First-principles data

24R-SiC, -1.5% biaxial strain parallel to (0001) by GFN1-xTB (tight binding) -> mh* (harmonic average over directions) 1.072 m_e; vs measured: unstrained SiC (4H, P63mc): hole mass = 1 m_e (300 K)
ordered Mg0.75Zn0.25S (space group C2/m, no. 12), -1.2% biaxial strain parallel to (010) by r²SCAN (remark: doubtful) -> mh* (harmonic average over directions) 0.695 m_e
ordered Ge0.75Si0.25O2 (space group P2, no. 3), -0.5% biaxial strain parallel to (001) by GGA-PBE (remark: doubtful) -> mh* (harmonic average over directions) 0.916 m_e
ordered W0.5Mo0.5Te2 (space group P-6m2, no. 187) by rev-vdW-DF2 (remark: doubtful) -> mh* (harmonic average over directions) 1.286 m_e
GeSSe (space group P3m1, no. 156) by r2SCAN+D3(BJ) (remark: doubtful) -> mh* (harmonic average over directions) 0.512 m_e
MgCdZn2O4 (space group Pm, no. 6), under +3% shear between [100] and [010] by WC -> mh* (harmonic average over directions) 0.522 m_e, total energy per atom referenced to zero strain 1.116 meV/atom, σ_shear 0.931 GPa
SrCdF4 (space group R-3m, no. 166) by GGA-PBE (remark: doubtful) -> mh* (harmonic average over directions) 4.264 m_e
Cs2PbGeI6 (space group Fm-3m, no. 225) by vdW-DF-cx -> mh* (harmonic average over directions) 0.066 m_e
BaAl2TiO6 (space group R32, no. 155) by r²SCAN -> mh* (harmonic average over directions) 1.019 m_e
ordered W0.5Mo0.5Se2, freestanding sheet, strained +2% along both in-plane axes by r²SCAN (remark: doubtful) -> mh* (harmonic average over directions) 2.292 m_e
Ge2SbGaS5 (space group P3m1, no. 156) by rev-vdW-DF2 (remark: doubtful: the gap is so narrow that the bands may be inverted) -> mh* (harmonic average over directions) 0.691 m_e
ordered Sc0.5In0.5N (space group R-3m, no. 166), uniaxial [1-100] strain of +1.5% by GGA-PBE -> mh* (harmonic average over directions) 0.421 m_e, total energy per atom referenced to zero strain 2.370 meV/atom, uniaxial normal stress (compression negative) 4.230 GPa
ordered Hf0.25Ti0.75O2 (space group C2/m, no. 12), uniaxial [001] strain of +0.8% by GFN1-xTB (tight binding) -> mh* (harmonic average over directions) 0.816 m_e, total energy per atom referenced to zero strain 0.240 meV/atom, uniaxial normal stress (compression negative) 1.006 GPa
monoclinic InSe by WC -> mh* (harmonic average over directions) 0.247 m_e; vs measured: InSe (γ, R3m): hole mass = 0.73 m_e (in the basal plane, photoluminescence)
YSc3Al2N6 (space group C2), -1% biaxial strain in the (001) plane by GGA-PBEsol -> mh* (harmonic average over directions) 0.413 m_e
Ag2InGaO4 (space group C2/m, no. 12) by r2SCAN+D3(BJ)-ATM (remark: doubtful) -> mh* (harmonic average over directions) 0.798 m_e